At the r2SCAN level, a self-trapped hole in Na2UF8 (I4/mmm) shows a polaron binding energy of 1.49 eV, a level position above the VBM of 3.61 eV and a lattice deformation energy of 2.12 eV.
At the r2SCAN level, a small hole polaron in hexagonal La3CuGeS7 (No. 173) shows a polaron binding energy of 0.15 eV, a level position above the VBM of 0.43 eV and a lattice deformation energy of 0.28 eV.
According to r2SCAN, a small hole polaron in 2H-aluminum nitride (remark: no self-trapped carrier was found) has a polaron binding energy of 0.00 eV.
According to r2SCAN, a small hole polaron in tetragonal CuGa3As2Se2 (No. 115) (remark: no self-trapped carrier was found) has a polaron binding energy of 0.00 eV.
At the r2SCAN level, an excess electron self-trapped as a small polaron in monoclinic CaBi2O4 (No. 12) (remark: no self-trapped carrier was found) shows a polaron binding energy of 0.00 eV.
At the r2SCAN level, a self-trapped hole in Mg2SiO4 (Cmc21) shows a polaron binding energy of 0.96 eV, a level position above the VBM of 2.49 eV, a lattice deformation energy of 1.53 eV and a hopping energy barrier E_hop of 0.04 eV.
According to r2SCAN, a self-trapped hole in Cs2SO4 (Pnma) has a polaron binding energy of 0.98 eV, a level position above the VBM of 2.32 eV and a lattice deformation energy of 1.34 eV.
According to r2SCAN, an excess electron self-trapped as a small polaron in monoclinic Na2MgSi5O12 (No. 13) (remark: the carrier may be free) has a polaron binding energy of 0.61 eV, an energy level below the conduction band minimum of 3.89 eV, a lattice deformation energy of 3.28 eV and a hopping energy barrier E_hop of 0.61 eV.
At the r2SCAN level, an excess electron self-trapped as a small polaron in orthorhombic RbNa2BO3 (No. 59) (remark: no self-trapped carrier was found) shows a polaron binding energy of 0.00 eV.
According to r2SCAN, a small hole polaron in orthorhombic KCa4(BO3)3 (No. 40) has a polaron binding energy of 1.16 eV, a level position above the VBM of 2.51 eV, a lattice deformation energy of 1.35 eV and a hopping energy barrier E_hop of 0.56 eV.
At the r2SCAN+rVV10 level, an excess electron self-trapped as a small polaron in triclinic C14H13N5O5 (No. 2) shows a polaron binding energy of 0.28 eV, an energy level below the conduction band minimum of 0.63 eV and a lattice deformation energy of 0.35 eV.
According to r2SCAN, an excess electron self-trapped as a small polaron in trigonal InGeO3 (No. 162) (remark: no self-trapped carrier was found) has a polaron binding energy of 0.00 eV.